Computed values

Compound  Symmetry  Case  Theory  net spin magnetic moment per cell [μB]  Largest atomic spin magnetic moment [μB]
β-InSe  P63/mmc  Ta substituting for Se, 1 in 16  r2SCAN  1  0.431